First-principles data

Q: What does transition-state theory on r²SCAN+rVV10 give for the reaction [C2H3O2]* + MoO2(acac)2 → acac* + [C2H3O2]MoO2(acac)* (MoO2(acac)2 = bis(acetylacetonato)dioxomolybdenum) at a full inhibitor layer of acetic acid (bound by AcOH + OH* → C2H3O2* + H2O; 5.4 per nm²), less one molecule per cell, on amorphous Al2O3 with 7.2 OH/nm² (10 Pa gas pressure, 1.11 nm² cell) (remark: not checked against measurements; from a constrained structure, not a true saddle; one patch of a glass that a learned potential made; the product can fall back, so it assumes a further step that takes 1 s; the reference layer relaxed to a lower form; the slab has a lower form; with estimated vibrations)?
A: The log10 of the net rate per site in s⁻¹, ignoring competing reactions (150 °C) is -23.5, the log10 of the net rate per site in s⁻¹, ignoring competing reactions (250 °C) is -22.3 and the log10 of the net rate per site in s⁻¹, ignoring competing reactions (350 °C) is -21.6.

Task: estimate the transition-state theory on r²SCAN+rVV10 result for H2 adsorbed on methylated amorphous SiO2 (a model of SiOCH), with 2.8 Si-CH3 and 1.4 OH per nm², carrying the product of O-H* + Ru(acac)2(CO)2 → O-Ru(acac)(CO)2* + Hacac (1.45 nm² cell, gas at 10 Pa) (remark: not checked against measurements; one patch of a glass that a learned potential made; the slab may have a lower form).
Answer: log10 of the equilibrium fractional coverage by the intact molecule, ignoring reactions (250 °C) -6.2

Task: estimate the r²SCAN+rVV10 result for the reaction [C4H12NSi]* + Ru(tmm)(CO)3 → [C4H12NSi]Ru(tmm)(CO)2* + CO (Ru(tmm)(CO)3 = tricarbonyl(trimethylenemethane)ruthenium) at a full inhibitor layer of bis(dimethylamino)dimethylsilane (bound by SiMe2(NMe2)2 + H* → SiC4H12N* + C2H7N; 2.0 per nm²), less one molecule per cell, on OH-terminated a-MoO3 (4.1 OH/nm²) as a model for molybdenum native oxide (lateral cell area: 1.46 nm²) (remark: not checked against measurements; one patch of a glass that a learned potential made).
Answer: reaction energy (from the separated reactants to the adsorbed products) 0.42 eV and reaction energy (from the separated reactants to the separated products) 0.64 eV

Task: estimate the HSE06-D3(BJ)//r²SCAN+rVV10 result for an inhibitor layer of aniline (bound by aniline → C6H6N* + H*, opening a bond of the surface) on Si0.5Ge0.5(100) surface in which each Si–Ge dimer has OH on Si and H on Ge, with the OH alternating between the two sides of the row (lateral cell area: 1.22 nm²) (remark: r2SCAN+rVV10 missed its lab check on layers' densities and losses; this layer may not form).
Answer: reaction energy per added molecule (from 0 to 0.8 per nm²) -0.93 eV

Task: estimate the ωB97M-V//r²SCAN+rVV10 result for H2O adsorbed on a full inhibitor layer of methanethiol (bound by MeSH + OH* → CH3S* + H2O; 3.3 per nm²) on amorphous HfO2 with 6.7 OH/nm² (lateral cell area: 1.19 nm²) (remark: r2SCAN+rVV10 missed its lab check on layers' densities and losses; one patch of a glass that a learned potential made).
Answer: molecular adsorption energy (negative if bound) -0.58 eV

Task: estimate the r²SCAN+rVV10 result for the reaction Ru(tmm)(CO)3 → Ru(tmm)(CO)2* + CO* (Ru(tmm)(CO)3 = tricarbonyl(trimethylenemethane)ruthenium) at a full inhibitor layer of 1-hexene (bound by BuCHCH2 → C6H11* + ½ H2; 4.4 per nm²), less one molecule per cell, on bare Ru(0001) (1.57 nm² cell) (remark: other bonds change too; the inhibitors move aside, over an unknown barrier).
Answer: reacting Ru-C distance at the transition state (shorter of two) 2.06 Å, reacting Ru-C distance at the transition state (longer of two) 3.02 Å and reacting Ru-Ru distance at the transition state 2.94 Å

Task: estimate the transition-state theory on r²SCAN+rVV10 result for the reaction C2H5O* + H2O → EtOH + OH* at a full inhibitor layer of ethanol (bound by EtOH → C2H5O* + ½ H2; 5.4 per nm²) on bare (0001) face of cobalt (10 Pa gas pressure, 1.47 nm² cell) (remark: this method missed its lab check on layers' densities and losses; includes a rearrangement of the surface; the top comes before the co-reactant splits).
Answer: Arrhenius activation energy of the reaction from the adsorbed state (250 °C) 0.19 eV, log10 of the prefactor of the reaction from the adsorbed state in s⁻¹ (250 °C) 12.8 and log10 of the rate constant of the reaction from the adsorbed state in s⁻¹ (250 °C) 11.0

Q: What does transition-state theory on optB88-vdW//r²SCAN+rVV10 give for the reaction HfCp(OMe)3 → Hf(OMe)3* + C5H5* (HfCp(OMe)3 = (cyclopentadienyl)trimethoxohafnium) on bare (111) face of copper (10 Pa gas pressure, 0.88 nm² cell) (remark: r2SCAN+rVV10 missed its lab check on sticking probabilities; crowded by its periodic images; the product can fall back, so it assumes a further step that takes 1 s)?
A: The log10 of the net rate per site in s⁻¹, ignoring competing reactions (150 °C) is -1.3, the log10 of the net rate per site in s⁻¹, ignoring competing reactions (250 °C) is -1.9, the log10 of the net rate per site in s⁻¹, ignoring competing reactions (350 °C) is -3.3 and the log10 of the net rate per site in s⁻¹, ignoring competing reactions (450 °C) is -4.6.